According to r2SCAN+rVV10, tetragonal Mg3HgBe4Te8 (space group P-4) has a volume of 27.5 Å³ per atom.
According to DFT (r2SCAN), orthorhombic Zr2MoBN2 (space group Cmcm) has a magnetic moment of 0.00 μB/atom.
According to HSEsol, hexagonal Ba14Ag14Sb13P (space group P-6) has a volume of 30.3 Å³ per atom.
According to DFT (r2SCAN), the (110) cubic MgMnSc4Se8 surface (space group F-43m) (remark: on (110), N next to Sc, H to Se) has an energy of dissociatively adsorbed NH3 with adjacent fragments, using the r²SCAN functional of -0.56 eV.
At the r2SCANh level, V7SiO20 (space group P-1) shows a computed energy band gap of 1.81 eV.
According to HSE06 with spin-orbit coupling, trigonal LaInAs2 (space group P3m1) has a minimum direct gap minus fundamental gap from HSE06 with spin-orbit coupling of 0.00 eV and a spin–orbit lowering of the HSE06 gap E_g of 0.10 eV.
According to hybrid DFT (HSE06), monoclinic Sb4TeSe5 (space group P21/c) has a computed energy band gap of 1.16 eV.
At the DFT (r2SCAN) level, the (211) orthorhombic YInAl2O6 surface (space group Pmn21) shows an E_surf of 1.54 J m⁻².
According to RPBE, the (110) facet of cubic tantalum (Ta) (space group Im-3m) (remark: on (110)) has a RPBE energy barrier for dissociative chemisorption of N2(g) of 0.09 eV, a dissociation barrier of adsorbed N2 (RPBE) of 0.75 eV and a final-state energy E_FS for N2 dissociation (adjacent fragments, RPBE) of -3.77 eV.
At the DFT (r2SCAN) level, orthorhombic ThSiC2 (space group P212121) shows a ΔE_f of -0.14 eV/atom.
At the hybrid DFT (HSE06) level, orthorhombic vanadium monosulfide (VS) (space group Cmcm) shows a computed E_g^dir of 2.47 eV.
According to hybrid DFT (HSE06), beta-InGaO3 has a HSE06 Fermi surface complexity factor for electrons of 1, a HSE06 electron effective mass along the lightest direction of 0.25 mₑ, a HSE06 electron effective mass along the heaviest direction of 0.27 mₑ, an assured electron Fermi-surface complexity factor N_v*K* at the HSE06 level of 1, an assured HSE06 electron DOS effective mass of 0.26 mₑ and a smallest vertical energy difference, up to 5 eV, between the electron band and the next band near the conduction band edge in HSE06 of 3.88 eV.